Calculated properties

crystal  space group  theory  result
BiCrS₃  Cmcm, orthorhombic  PBE  volumetric mass density 5.92 g/cm^3; energy relative to competing phases 42 meV atom⁻¹; cohesive energy 3.67 eV/atom
CeNi₂Pt₃  P6/mmm, hexagonal  PBE  volumetric mass density 13.88 g/cm^3; energy relative to competing phases 5 meV atom⁻¹; cohesive energy 5.72 eV/atom; D(EF) 1.44 per eV per atom
BaNi2(PO4)2  R-3  r²SCAN  volumetric mass density 4.75 g/cm^3; energy relative to competing phases -44 meV atom⁻¹; cohesive energy 5.49 eV/atom
MnHAsO₃  C2/m, monoclinic  r2SCAN+U  volumetric mass density 3.69 g/cm^3; energy relative to competing phases 42 meV atom⁻¹